ordered Ga<sub>0.75</sub>Al<sub>0.25</sub>N [Pmn2<sub>1</sub>, orthorhombic], (120) face by r²SCAN → E<sub>surf</sub> 2.05 J m-2
Re3Ni [P63/mmc], (0001) surface, no spin by r²SCAN → E<sub>surf</sub> 3.06 J m-2
Li<sub>2</sub>Pd<sub>2</sub>H<sub>3</sub> [Cmmm, orthorhombic], (021) face by r²SCAN → E<sub>surf</sub> 0.80 J m-2
ordered Sn<sub>0.125</sub>Ge<sub>0.875</sub>B<sub>3</sub> [Cm, monoclinic], (010) face by r²SCAN (remark: may be polar) → E<sub>surf</sub> 1.73 J m-2
Sn3W2O9 [P-1], (-112) surface by r²SCAN → E<sub>surf</sub> 0.34 J m-2
Ga4Al2O9 [P-3c1], (0001) surface by r²SCAN → E<sub>surf</sub> 1.20 J m-2
ZrTi<sub>2</sub>N<sub>4</sub> [Fd-3m, cubic], (100) face by r²SCAN → E<sub>surf</sub> 0.80 J m-2
La2BeO4 [P21/c], (100) surface by r²SCAN (remark: perhaps lowered by a distortion) → E<sub>surf</sub> 0.96 J m-2
Zn3SiAs2Se2 [P-4m2], (201) surface by r²SCAN (remark: may be polar) → E<sub>surf</sub> 0.67 J m-2
Pd<sub>3</sub>SeS<sub>2</sub> [P4<sub>2</sub>/mmc, tetragonal], (106) face by r2SCAN+rVV10 → E<sub>surf</sub> 0.95 J m-2
Na<sub>2</sub>Sn<sub>2</sub>S<sub>3</sub> [I2<sub>1</sub>3, cubic], (321) face by r²SCAN (remark: perhaps lowered by a distortion) → E<sub>surf</sub> 0.33 J m-2
DyPaNi<sub>2</sub>B<sub>8</sub> [Pmc2<sub>1</sub>, orthorhombic], (112) face, spin polarization neglected by r²SCAN → E<sub>surf</sub> 2.19 J m-2
Ba<sub>4</sub>Pd<sub>3</sub>Cu<sub>3</sub> [R3m, rhombohedral], (0001) face by r2SCAN+rVV10 → E<sub>surf</sub> 0.27 J m-2
NaCl-type gallium telluride, (100) face by r2SCAN+rVV10 → E<sub>surf</sub> 0.39 J m-2
TiRhPt<sub>6</sub>BeSi [Imm2, orthorhombic], (116) face by r²SCAN → E<sub>surf</sub> 2.01 J m-2
FeAl<sub>3</sub> (iron trialuminide) [P4<sub>2</sub>/mnm, tetragonal], (111) face, spin polarization neglected by r²SCAN (remark: may be polar) → E<sub>surf</sub> 1.85 J m-2
Pb4La4Ti7O24 [I4/mmm], (110) surface by r²SCAN → E<sub>surf</sub> 1.23 J m-2
SiC (silicon carbide) [P-3m1, trigonal], (01-18) face by r²SCAN (remark: perhaps lowered by a distortion) → E<sub>surf</sub> 3.27 J m-2 [observed: SiC (phase not stated): mean surface energy 2.8 J/m² (ceramic)]
Sr<sub>6</sub>Sn<sub>2</sub>NF [Fm-3m, cubic], (331) face by r²SCAN (remark: may be polar) → E<sub>surf</sub> 0.76 J m-2
Fe<sub>4</sub>Ni<sub>3</sub> [P-1, triclinic], (-211) face by r²SCAN → E<sub>surf</sub> 2.29 J m-2
Bi<sub>2</sub>Sn<sub>2</sub>O<sub>7</sub> (bismuth stannate) [P2<sub>1</sub>2<sub>1</sub>2<sub>1</sub>, orthorhombic], (100) face by r²SCAN → E<sub>surf</sub> 1.00 J m-2
Ti5RhSb3 [P63/mcm], (10-10) surface by GGA-PBEsol → E<sub>surf</sub> 1.18 J m-2
Ba<sub>4</sub>PdSb<sub>2</sub> [I-42d, tetragonal], (001) face by r2SCAN+rVV10 → E<sub>surf</sub> 0.62 J m-2
Zr<sub>2</sub>N [P4<sub>2</sub>/mnm, tetragonal], (310) face by GGA-PBEsol → E<sub>surf</sub> 2.31 J m-2
Mg<sub>2</sub>BeSiB<sub>2</sub>C<sub>2</sub> [P3m1, trigonal], (01-11) face by r²SCAN → E<sub>surf</sub> 1.77 J m-2
CsAu<sub>4</sub> [P-6m2, hexagonal], (10-12) face by r2SCAN+rVV10 (remark: perhaps lowered by a distortion) → E<sub>surf</sub> 0.50 J m-2
Sc<sub>2</sub>BiTe [Pbcm, orthorhombic], (100) face by r2SCAN+rVV10 → E<sub>surf</sub> 0.94 J m-2
LiCaPbInSe<sub>4</sub> [Imma, orthorhombic], (100) face by r²SCAN → E<sub>surf</sub> 0.37 J m-2
Ba<sub>6</sub>Mg<sub>12</sub>Bi<sub>11</sub>Sb [P31m, trigonal], (10-10) face by r²SCAN → E<sub>surf</sub> 0.53 J m-2
Y<sub>4</sub>Si<sub>3</sub>H<sub>4</sub>Br<sub>4</sub>F<sub>10</sub> [C2/m, monoclinic], (010) face by r²SCAN → E<sub>surf</sub> 0.34 J m-2
PrZn<sub>3</sub>P<sub>3</sub> [P6<sub>3</sub>/mmc, hexagonal], (20-21) face by r²SCAN (remark: may be polar) → E<sub>surf</sub> 0.78 J m-2
CsTl3Sn4S6 [P21], (10-1) surface by r2SCAN+rVV10 → E<sub>surf</sub> 0.36 J m-2